With r²SCAN+rVV10, we obtain for the band of the symmetric B-H stretch of BH2 bonded to Ge and Si (one mode per cell) at the reacting site after the step B2H6(g) → BH3* + BH3(g) (at the two atoms of one dimer (bare Si and bare Ge)) on H/Si(001)-(2×1) (fully covered apart from the reacting sites) (cell covering 2.4 square nanometres) (remark: the product may have lower forms) a harmonic frequency of 2528 cm^-1, a Morse-estimated fundamental ν01 of 2425 cm^-1 and a harmonic frequency with H replaced by D of 1823 cm^-1.
With GGA-PBEsol, we obtain for the band of the antisymmetric Si-O stretch of O bonded to two Si (the lower in wavenumber of 2 such; one mode per cell) at the reacting site after the step O-H* + O-SiCl3* → (O)2SiCl2* + HCl (earlier: SiCl4 binds at O-H and loses Cl as HCl) on OH-terminated amorphous SiO₂ (4.1 OH nm⁻²) (cell covering 1.5 square nanometres) (remark: such values missed their lab check in r2SCAN+rVV10; one small patch, and a learned potential made the glass; the product may have lower forms) a harmonic frequency of 946 cm^-1.